compound, method, remark, result
1L-WS2 in contact with Nb (100), r2SCAN+rVV10 with HSE06 band edges, "the sheet didn't stay whole; this method failed a lab check: a barrier's change between two contacts, against spectra", Schottky barrier Φn 0.715 eV; Schottky barrier Φp 1.351 eV
HfO2 (110) (polar orthorhombic hafnia structure)/Sb (0001) interface, r2SCAN+rVV10 with HSE06 band edges, -, Schottky barrier Φn 3.43 eV
"WSi2 on Si(110), with segregated Ge", r2SCAN with HSE06 band edges, this method failed its lab check, Schottky barrier Φn 0.58 eV; Schottky barrier Φp 0.54 eV
Pm-3m NiAl (110) contact on F-43m CdSe (110), r2SCAN+rVV10 with HSE06 band edges, this method failed a lab check: a barrier's change between two metals on one substrate, Schottky barrier Φn -0.30 eV; Schottky barrier Φp 1.69 eV
InAlAs2 (001) covered by La3Sn7, r2SCAN with HSE06 band edges, this method failed its lab check, Schottky barrier Φn 0.19 eV; Schottky barrier Φp 1.17 eV
monolayer MoSe2 on Pb(110), r2SCAN+rVV10 with HSE06 band edges, "this method failed a lab check: a barrier's change between two contacts, against spectra", Schottky barrier Φn 0.482 eV; Schottky barrier Φp 1.323 eV
PdSi on ZnO(0001), r2SCAN with HSE06 band edges, this method failed its lab check, Schottky barrier Φn -0.02 eV; Schottky barrier Φp 2.52 eV
monolayer GaSe on Ag(110), r2SCAN+rVV10 with HSE06 band edges, "this method failed a lab check: a barrier's change between two contacts, against spectra", Schottky barrier Φn 0.529 eV; Schottky barrier Φp 2.459 eV
AlN (0001) covered by HfRu, r2SCAN with HSE06 band edges, this method failed its lab check, Schottky barrier Φn 2.52 eV; Schottky barrier Φp 3.09 eV
Cmcm Fe3Al2Si4 (001) contact on P-3m1 La2O3 (0001), r2SCAN+rVV10 with HSE06 band edges, this method failed a lab check: a barrier's change between two metals on one substrate, Schottky barrier Φn 1.93 eV; Schottky barrier Φp 3.34 eV
amorphous Sc0.8Al0.2O1.29N0.14 on GaN, r2SCAN with hybrid band edges, a learned potential made the glass; this method failed a lab check: barrier for electrons, CBO (barrier for electrons) 1.681 eV
ZrN on Ge(110), r2SCAN with HSE06 band edges, this method failed its lab check, Schottky barrier Φn 0.69 eV; Schottky barrier Φp -0.04 eV